Simulation summary

Rb3Cr3Te5S (Cm) / hybrid DFT (HSE06) / magnetic moment 0.75 μB per atom